compound, symmetry, method, magnetization M [μB per atom]
Ni(HCO₃)₂, P2₁/c, r2SCAN+U, 0.00